Calculated properties

| formula | symmetry | case | theory | remark | result | expt. |
|---|---|---|---|---|---|---|
| GaAlPSb | P3m1 | neutral P vacancy (site 2 of 3), 48-atom cell | GGA-PBEsol | - | calculated occupied-unoccupied gap 0.000 eV | - |
| BaAu2Ga2(1 0 0) slab | I4/mmm | 6.8 Å film | GGA-PBEsol | - | γ_surf 0.8 J/m2 | - |
| ordered In0.5Ga0.5P | Cm | neutral point defect V_Ga (site 2 of 2), 32-atom cell | AM05 | - | calculated largest spacing between adjacent energy levels near the Fermi level 0.973 eV; calculated occupied-unoccupied gap 0.000 eV | In0.5Ga0.5P (phase not stated): band gap = 1.83 eV (p-type layer in tandem cell) |
| W3Si4(1 0 0) slab | I4/mmm | 6.3 Å film | GGA-PBEsol | - | γ_surf 3.2 J/m2 | - |
| NaAgF2(0 1 0) slab | R-3m | 9.8 Å film | HSE | - | IP 6.5 eV | - |
| Nb7V | I4/mmm | point defect Cr_V, 1 in 4 | BEEF-vdW | - | density of states N(E) averaged over approximately E_F ± 0.4 eV 1.475 states/eV per atom | - |
| SrCaMg4Pt2 | Pm | - | r²SCAN | - | cell length a 4.297 angstrom; cell length b 8.112 angstrom; unit-cell edge length c 5.866 angstrom; crystal density 5.368 g cm⁻³; average nearest-neighbor distance 2.826 angstrom; mean nearest-neighbour (NN) distance of calcium for a coordination number of 13 3.424 angstrom | - |
| SrBiBS4(0 0 1) slab | C2/m | 14.6 Å film | HSE | - | calculated energy gap 2.7 eV | - |
| K3NbSe2Te2 | Fmm2 | (110) surface, 20.2 Å film | WC | - | EA 3.6 eV | - |
| GaBPSb | P3m1 | neutral Sb vacancy, 36-atom cell | TM | - | calculated largest spacing between adjacent energy levels near the Fermi level 0.225 eV; calculated occupied-unoccupied gap 0.022 eV | - |
| 6H-perovskite Ba3CaRu2O9 | - | point defect F_O (next to 1 Ru), 1 in 18 | SevenNet-0 (machine-learned potential) | not the ground state | substitution energy E_sub -1.7 eV | - |
| BeCu2I4 | I-42m | neutral point defect V_Be, 35-atom cell, from the pure elements | r²SCAN | - | energy of formation 1.8 eV | - |